formula; method; remark; result
Hf(NH2)I on Hf/N-terminated HfN(100); rev-vdW-DF2; the program warned about an electronic state; N–H bond length in the adsorbate 1.03 Å
Mo2N(001) slab (β phase, Mo/N termination) with MoO(HCl)(NH) adsorbed; rev-vdW-DF2; some starts fell apart, so it may be short-lived; "N–H bond length in the adsorbate 1.02 Å; Mo–O bond length in the adsorbate 1.89 Å"